When L12 Pd₃Ti(311) surface (space group Pm3̄m, cubic) (7.0 Å thin film) is calculated with DFT (PBEsol), the vacuum work function is 4.6 eV.

We ran r2SCAN meta-GGA on VTi₂Si₂Ge(010) surface (space group Cmmm, orthorhombic) (6.4 Å thin film) (remark: doubtful) and found that its theoretical E_gap is 0.0 eV.

When Ti-site Ta in Ti-Mo compound TiMo₃ (space group Fm3̄m, cubic) (1 in every 8 substituted) is calculated with HISS, the N(E) within ~0.4 eV of EF is 0.657 states/eV per atom.

We ran vdW-DF-cx on the (101̄0) surface plane of Sc-Ru-Al-Sn compound Sc₃RuAl₃Sn₂ (space group P6̄2m, hexagonal) (6.0 Å thin film) and found that its N(E) within ~0.2 eV of EF is 0.790 states/eV per atom.

When O substituting for F in Cs2KCuF6 (space group Fm-3m) (1 in 24) is calculated with PBE0-1/3 (remark: doubtful: the run may have ended in a false, metastable or unconverged electronic or spin state), the theoretical largest eigenvalue gap in the neighborhood of the Fermi level is 3.209 eV and the theoretical energy separation between the highest filled and lowest empty states is 0.000 eV.

When a neutral Se monovacancy (site 1 of 2) in ordered InTe₀.₃₇₅Se₀.₂₅S₀.₃₇₅ (space group Cm, monoclinic) (48-atom host supercell, chemical potentials taken from the elemental phases) is calculated with PET-OMat-S (machine-learned potential), the E_form is 1.1 eV.

When Te-site Br (next to 2 Hg and 2 Zn) in ordered Hg₀.₂₅Zn₀.₇₅Te (space group Pmm2, orthorhombic) (1 in every 16 substituted) is calculated with OFR2 (remark: doubtful: it includes the strain energy of another functional's geometry), the energy of substitution is 0.2 eV.

We ran DFT (PBEsol) on a neutral Zn monovacancy in gadolinium zinc oxide Gd₂ZnO₄ (space group C2/m, monoclinic) (28-atom host supercell, chemical potentials taken from the elemental phases) and found that its E_form is 4.6 eV.